Computed values

Calculations on NaLi₂VO₄ (I-42m, #121) with GGA-PBEsol yield a static k value of 7.8.
With GGA-PBEsol, we obtain for RbAsF4 (C2) a static k value of 6.8.
With rVV10, we obtain for HfVBr₆ (P-31m, #162) a modulus of rigidity (Hill average) of 8.18 GPa, an E_VRH of 21.09 GPa, a C11 of 27.39 GPa, a C12 of 7.84 GPa, a C13 of 5.98 GPa and a C33 of 64.05 GPa.
With r²SCAN+SOC, we obtain for TiNb2 (Cmmm) an average volume per atom of 17.7 Å³/atom.
Calculations on WAlS₄ (C2/m, #12) with PET-MAD-S 1.6 (machine-learned potential) (remark: without LO-TO splitting) yield a highest-frequency Γ mode without LO–TO splitting of 447 cm^-1.
Calculations on TiPt2S2Se4 (P3m1) (at 4 GPa) with GFN1-xTB (tight binding) yield a DOS within ~0.2 eV of E_F of 1.115 states/eV per atom.
With BEEF-vdW, we obtain for SrPbCu₂As₂ (P-3m1, #164) (fixed SrBaCu₂As₂ cell) a DOS within ~0.2 eV of E_F of 0.188 states/eV per atom.
With GGA-PBEsol, we obtain for Nb2GeC MAX phase (P63/mmc) (on the lattice of Nb2AuC) a DOS within ~0.2 eV of E_F of 0.495 states/eV per atom.
Calculations on ScY₂P (R-3m, #166) with MACE-MPA-0 (machine-learned potential) (remark: without LO-TO splitting) yield a highest-frequency Γ mode without LO–TO splitting of 291 cm^-1.
With HSE, we obtain for InAl₂B₂As₅ (R3m, #160) (strained +3.38% in shear between [11-20] and [0001]) a computed min. direct gap of 0.228 eV.
With r²SCAN+D3(BJ)-ATM, we obtain for chalcopyrite CuBSe₂ an average volume per atom of 16.7 Å³/atom.
Calculations on GaN (gallium mononitride) (+3% (10-10) biaxial strain) with r²SCAN yield a minimum optical phonon frequency ω_min at the Γ point (imaginary modes negative) of 141.1 cm^-1, an average high-frequency dielectric constant of 5.680 and a n_∞ (orientational average) of 2.383. In experiments on unstrained GaN (P63mc), the electronic permittivity is 5.2. In experiments on unstrained GaN (wurtzite, P63mc), the refractive index is 2.33 (visible range).